1. aqueous [Mo(H3SiO4)(OH)3(H2O)], trigonal bipyramidal, triplet, ligand bound by 1 O, protonated at O ×3; ligand, in any protonation state: silicate: B3LYP-D4/C-PCM with 12 explicit outer waters average distance between Mo and the ligand's coordinating O 2.024 Å, average molybdenum–hydroxide bond distance 1.920 Å, average molybdenum–water bond length 2.170 Å, number of hydrogen bonds donated to outer-sphere water molecules 7, no. of H-bonds accepted from outer H₂O 6